DFT results

TiN(100) (clean surface), reaction C8H18O3P* + H2 → OctPO3H2 + H* at a full inhibitor layer of octylphosphonic acid (bound by OctPO3H2 → PC8H18O3* + ½ H2; 5.0 per nm²), surface cell area 1.78 nm² by RPBE//r2SCAN+rVV10 (remark: r2SCAN+rVV10 missed its lab check on layers' densities and losses; the saddle may be that of another motion) -> activation energy from the adsorbed state 1.56 eV, TS energy relative to separated reactants 1.99 eV
Co(0001) with 1 ML of H in fcc hollow sites, reaction Ru(EtCp)2 → C14H17Ru* + H* (by C-H scission; Ru(EtCp)2 = bis(ethylcyclopentadienyl)ruthenium), surface cell area 0.84 nm² by rev-vdW-DF2//r2SCAN+rVV10 (remark: r2SCAN+rVV10 missed its lab check on barriers; crowded by its periodic images) -> activation energy from the adsorbed state 2.04 eV, TS energy relative to separated reactants 1.14 eV
bare Cu(111) slab, reaction SiMe2Cl2 → C2H5Cl2Si* + H* (by C-H scission; SiMe2Cl2 = dichlorodimethylsilane), surface cell area 0.88 nm² by r2SCAN+rVV10 (remark: this method missed its lab check on barriers) -> activation energy from the adsorbed state 1.33 eV, TS energy relative to separated reactants 0.79 eV
amorphous HfO2 at an OH density of 6.7 per nm² with adsorbed Mo(cht)(CO)2*, formed by loss of CO from Mo(cht)(CO)3, reaction Mo(cht)(CO)2* + H2 → MoH(cht)(CO)2* + H* (with that H on an atom that held the fragment, with further changes of bonds), surface cell area 1.19 nm² by optB88-vdW//r2SCAN+rVV10 (remark: not checked against measurements; one patch of a glass that a learned potential made; other bonds change too; the precursor's own reaction is doubtful; the reference surface relaxed to a lower form; the saddle may be that of another motion; the surface rearranged as it relaxed) -> activation energy from the adsorbed state 0.89 eV, TS energy relative to separated reactants 0.76 eV
bare β-Mo2N(001), reaction SiMe3(NMe2) → SiMe3* + NMe2* (SiMe3(NMe2) = (dimethylamino)trimethylsilane), surface cell area 1.44 nm² by r2SCAN+rVV10 (remark: this method missed its lab check on barriers; r2SCAN+rVV10's magnetism here may be an artefact; the path was followed in a higher electronic state; the slab has a lower form) -> activation energy from the adsorbed state 0.98 eV, TS energy relative to separated reactants -0.65 eV
methylated amorphous SiO2 (a model of SiOCH), with 2.8 Si-CH3 and 1.4 OH per nm², reaction C2H3O2* + N2H4 → AcOH + NHNH2* at a full inhibitor layer of acetic acid (bound by AcOH + OH* → C2H3O2* + H2O; 0.7 per nm²), 1.45 nm² cell by rev-vdW-DF2//r2SCAN+rVV10 (remark: r2SCAN+rVV10 missed its lab check on layers' densities and losses; a higher saddle may lie on the way; one patch of a glass that a learned potential made; the slab may have a lower form) -> activation energy from the adsorbed state 0.77 eV, TS energy relative to separated reactants 0.23 eV
a-Si3N4 with an areal density of 4.3 per nm² for NH2 and 4.3 per nm² for NH, reaction C4H7O2* + H2O → nPrCOOH + OH* at a full inhibitor layer of butanoic acid (bound by nPrCOOH + NH2* → C4H7O2* + NH3; 4.3 per nm²), surface cell area 1.16 nm² by ωB97M-V//r2SCAN+rVV10 (remark: r2SCAN+rVV10 missed its lab check on layers' densities and losses; a higher saddle may lie on the way; a lower path may exist; an unconfirmed saddle; its edge-sharing tetrahedra may be unusually reactive; one patch of a glass that a learned potential made; the slab has a lower form) -> activation energy from the adsorbed state 1.00 eV, TS energy relative to separated reactants 0.37 eV
Si0.5Ge0.5(100), with OH on each dimer's Si and H on its Ge, on alternate sides of the row, reaction Ge-H* + MoCl5 → Ge-MoCl4* + HCl, 1.22 nm² cell by HSE06-D3(BJ)//r2SCAN+rVV10 (remark: r2SCAN+rVV10 missed its lab check on barriers; a higher saddle may lie on the way; an unconfirmed saddle; its electronic state is in doubt; one random arrangement of the alloy) -> activation energy from the adsorbed state 0.77 eV
bare Ru(0001) slab, reaction HfCl4 → HfCl4* (between the inhibitors) at a full inhibitor layer of ethanol (bound by EtOH → C2H5O* + ½ H2; 5.7 per nm²), surface cell area 1.57 nm² by r2SCAN+rVV10 (remark: not checked against measurements; the inhibitors move aside, over an unknown barrier; the top may be a constrained point on the way into the layer) -> activation energy from the adsorbed state 0.20 eV
amorphous MoO3 with 4.1 OH/nm² (model of the native oxide on Mo), reaction C2H5O* + H2 → EtOH + H* at a full inhibitor layer of ethanol (bound by EtOH + OH* → C2H5O* + H2O; 3.4 per nm²), surface cell area 1.46 nm² by r2SCAN+rVV10 (remark: this method missed its lab check on layers' densities and losses; one patch of a glass that a learned potential made) -> activation energy from the adsorbed state 1.55 eV, TS energy relative to separated reactants 1.40 eV, reaction energy to the adsorbed products, relative to the separated reactants 1.35 eV, reaction energy from the separated reactants to the separated products 1.77 eV, byproduct desorption energy, E_des 0.42 eV
θ-phase TaN(0001) capped by one monolayer of NH in the next N positions, reaction N-H* + Hf(NMe2)4 → N-Hf(NMe2)3* + HNMe2 (Hf(NMe2)4 = tetrakis(dimethylamido)hafnium), surface cell area 0.89 nm² by r2SCAN+rVV10 (remark: this method missed its lab check on barriers; a structure isn't fully relaxed; crowded by its periodic images; its electronic state is in doubt) -> activation energy from the adsorbed state 0.67 eV
a-InGaZnO4 (6.9 OH/nm²), reaction O-H* + Hf(MeCp)2Me(OMe) → O-Hf(MeCp)2(OMe)* + CH4 (Hf(MeCp)2Me(OMe) = methoxo(methyl)bis(methylcyclopentadienyl)hafnium), surface cell area 1.16 nm² by HSE06-D3(BJ)//r2SCAN+rVV10 (remark: r2SCAN+rVV10 missed its lab check on barriers; one patch of a glass that a learned potential made; the slab has a lower form) -> activation energy from the adsorbed state 0.70 eV, TS energy relative to separated reactants -0.95 eV
disordered RuO2 layer on Ru(0001), with 3.8 OH per nm² (a model of ruthenium's native oxide), reaction Hf(NEtMe)4 → C12H31HfN4* + H* (by C-H scission; Hf(NEtMe)4 = tetrakis(ethylmethylamido)hafnium), 1.57 nm² cell by r2SCAN+rVV10 (remark: this method missed its lab check on barriers; a lower, reacted state exists; a structure isn't fully relaxed; includes a change of the surface's moments; includes a rearrangement of the surface; one patch of a glass that a learned potential made) -> activation energy from the adsorbed state 0.16 eV
bare NiAl(110), reaction MoCl5 → MoCl4* + Cl* at a full inhibitor layer of butanethiol (bound by BuSH → C4H9S* + ½ H2; 6.5 per nm²), 0.92 nm² cell by optB88-vdW//r2SCAN+rVV10 (remark: not checked against measurements; a higher saddle may lie on the way; a surface atom is drawn up, over an unknown barrier; an unconfirmed saddle; the adsorbed precursor is ionized, so this holds only at about one per cell; the inhibitors move aside, over an unknown barrier) -> activation energy from the adsorbed state 1.61 eV
Ge(100)-(2×1), with one H on each dimer atom, reaction Ge-H* + MoOCl4 → Ge-(MoOCl4·H)*, 1.28 nm² cell by rev-vdW-DF2//r2SCAN+rVV10 (remark: r2SCAN+rVV10 missed its lab check on barriers; a higher saddle may lie on the way; an electron probably moves on adsorption) -> activation energy from the adsorbed state 0.97 eV
bare Rh(111) slab, reaction RuO4 → RuO3* + O*, surface cell area 0.99 nm² by optB88-vdW//r2SCAN+rVV10 (remark: r2SCAN+rVV10 missed its lab check on barriers; a bond of the adsorbed molecule is much longer than in the gas; a higher saddle may lie on the way; a lower path may exist; its electronic state is in doubt; r2SCAN+rVV10's magnetism here may be an artefact) -> activation energy from the adsorbed state 0.02 eV